LaMn4Al8 (I4/mmm): calculated and measured properties

Lattice constant a. Measurements give 9.02 Å (ThMn12 type). Calculations give 8.839 Å with DFT-PBEsol and 8.981 Å with DFT-PBE.

Lattice constant c. In the lab it is 5.16 Å (ThMn12 type). Calculations give 5.134 Å with DFT-PBEsol and 5.076 Å with DFT-PBE.